Simulation summary

| Formula | Symmetry | Theory | Result |
|---|---|---|---|
| La2Y2CSb2 | I4/mmm | r²SCAN+rVV10 | permittivity at 633 nm (ε1) 6.9; permittivity at 633 nm (ε2) 7.2 |
| MnFeRh6 | P4/mmm | r²SCAN | unscreened plasma energy of free electrons 5.16 eV; least unscreened plasma energy over polarisations 4.85 eV; lowest plasmon 9.08 eV; plasmonic quality −ε1/ε2 at 633 nm 0.72; sunlight absorbed by an opaque piece 23 %; daylight through a 10 nm film 12 % |
| CuTaO3 | Pnma | r²SCAN | quadrupole coupling size (Ta) 561 MHz; highest NQR line (Ta) 114 MHz |
| BaVSe2S | Amm2 | r²SCAN | volume 24.5 Å³/atom |
| BaCaRh2N2 | P-4m2 | r²SCAN | bulk modulus 108 GPa |
| Cs3Bi2P3S12 | P21/c | r²SCAN + spin-orbit coupling | valence spin splitting 0.00 meV; valence spin splitting coefficient α 0.00 eV Å; conduction spin splitting 0.00 meV; conduction spin splitting coefficient α 0.00 eV Å |
| Sr3GeCl2 | Immm | r²SCAN+rVV10 | electrons per atom (filled shells, Ge 4s) 1.7; band centre from the valence band top (filled shells, Ge 4s) -7.42 eV; electrons per atom (filled shells, Ge 4p) 4.5; band centre from the valence band top (filled shells, Ge 4p) -1.11 eV; electrons per atom (filled shells, Cl 3p) 5.8; band centre from the valence band top (filled shells, Cl 3p) -6.54 eV |
| MgMn3Fe3P4 | P-6m2 | r²SCAN | mean interband ε2 from 800 to 2500 nm 30 |
| SrTmAgSe3 | P21/m | r²SCAN+rVV10 | nearest neighbours (Ag–Se) 2.62 Å; nearest neighbours (Tm–Se) 2.82 Å; nearest neighbours (Sr–Se) 3.11 Å |
| ordered Mg1.5Zn2.5Ag | P-1 | r²SCAN | formation energy -0.12 eV/atom |
| SrRh6Si3As | P-6m2 | r²SCAN | calculated band gap 0.00 eV |
| CaY2Te3 | Immm | r²SCAN+rVV10 | calculated band gap 0.00 eV |
| BaAg2Zn4 | I4/mmm | r²SCAN | elastic constant (C11) 112 GPa; elastic constant (C12) 44.0 GPa; elastic constant (C13) 28.9 GPa; elastic constant (C33) 138 GPa; elastic constant (C44) 18.8 GPa; elastic constant (C66) 28.8 GPa |
| Sc4VRu5 | P4/mmm | r²SCAN | field gradient Vzz (V) -0.56 ×10²¹ V/m²; field gradient's asymmetry (V) 0.00; quadrupole coupling size (V) 0.699 MHz; highest NQR line (V) 0.150 MHz |
| SrInBi | Pnma | r²SCAN+rVV10 | mean Bader charge (Sr) 1.41 e; mean Bader charge (In) -0.09 e; mean Bader charge (Bi) -1.31 e |
| MoZn13 | C2/m | r²SCAN | reflectance (450 nm) 60 %; reflectance (550 nm) 58 %; reflectance (633 nm) 58 %; reflectance (650 nm) 58 % |